Simulation summary

compound	space group	case	method	result
La3Ni2Ge4	C2/m	(001) surface, ending in Ge over La	r2SCAN meta-GGA	outward relaxation of surface Ge atoms relative to the slab center -0.13 Å
NiCO3 (nickel carbonate)	R-3c, #167	(01-18)-oriented surface, O termination above NiCO	r2SCAN+U	outward relaxation of surface O atoms relative to the slab center -0.10 Å
CaPt4Au(100) surface	F-43m, #216	a half layer of Au termination above 2 Pt	r2SCAN meta-GGA	outward relaxation of surface Au atoms relative to the slab center -0.37 Å
Al3O3N(001) surface	Pnma, #62	a half layer of Al2O4 termination above Al	r2SCAN meta-GGA	outward relaxation of surface Al atoms relative to the slab center -0.20 Å; outward relaxation of surface O atoms relative to the slab center 0.17 Å
anti-ThCr2Si2-type La2BiO2(101) surface	-	a half layer of Bi termination above O	r2SCAN meta-GGA	outward relaxation of surface Bi atoms relative to the slab center -0.69 Å
Na4Ga3Ge3O12Br(110) surface	P-43n, #218	a half layer of Na2O2Br termination above GaGe	r2SCAN meta-GGA	outward relaxation of surface O atoms relative to the slab center -0.68 Å; outward relaxation of surface Br atoms relative to the slab center -0.07 Å
pilsenite (Bi4Te3)	R-3m, #166	(10-11)-oriented surface, Te termination above Bi	r2SCAN+rVV10	outward relaxation of surface Te atoms relative to the slab center -0.08 Å
AgGaSeS(010) surface	Cc, #9	AgSe termination above Ga	r2SCAN meta-GGA	outward relaxation of surface Se atoms relative to the slab center 0.47 Å; outward relaxation of surface Ag atoms relative to the slab center -0.61 Å
Fe2Pt3	Fdd2	(010) surface, ending in Pt over Fe	r2SCAN meta-GGA	outward relaxation of surface Pt atoms relative to the slab center -0.72 Å
ZrNF (zirconium nitride fluoride)	P21/c, #14	(100)-oriented surface, F termination above Zr	r2SCAN meta-GGA	outward relaxation of surface F atoms relative to the slab center -0.12 Å
AgCuSnTe3	P21/m	(001) surface, ending in AgTe2 over Sn	r2SCAN+rVV10	outward relaxation of surface Ag atoms relative to the slab center -0.42 Å
Th3Tl5(111) surface	Cmcm, #63	Tl termination above Tl and Th	r2SCAN meta-GGA	outward relaxation of surface Tl atoms relative to the slab center 0.04 Å